Computed values

We ran HSE06 on r²SCAN geometries on an H atom (neighbours Zn at 1.74 Å (which has 4 O), In at 1.98 Å (5 O), Zn at 2.10 Å (4 O); nearest O at 2.43 and 2.51 Å) at interstitial H (charge -1; as H on metal; nearest metals Zn at 1.7 Å, In at 2.0 Å, Zn at 2.1 Å, Ga at 2.7 Å and Ga at 3.4 Å) in a-InGaZnO4 (cooling rate 270 K/ps) (remark: such values missed their lab check, which had only other elements; a learned potential made the glass; usually not the lowest form at this charge; the sign means little, as η is near 1) and found that its C_Q(²H) is -0.036 MHz and its ηQ is 0.98.